Computed values

PET-MAD-S 1.6 (machine-learned potential) predicts that the point defect V_Pb[0] in tetragonal lead osmium oxide PbOsO3 in I41/amd, no. 141 (pure-element reservoirs, 40-atom supercell) has an energy of formation of 0.85 eV.
DFT-PBEsol predicts that the point defect V_Fe[0] (next to 7 Al and 5 Fe) in monoclinic Fe3Al4 intermetallic in C2/m, no. 12 (Al-rich limit, 42-atom supercell) has an energy of formation of 0.71 eV.
DFT-HSE06 gives the point defect V_Si[0] in monoclinic Ba2SiS4 in P21/m, no. 11 (pure-element reservoirs, 28-atom supercell) (remark: doubtful: it includes the strain energy of another functional's geometry) an energy of formation of 4.69 eV.
PET-OMat-S+D3(BJ) (machine-learned potential) predicts that the point defect V_Cs[0] in tetragonal Cs2TiBr5I in I4mm, no. 107 (pure-element reservoirs, 36-atom supercell) has an energy of formation of 4.32 eV.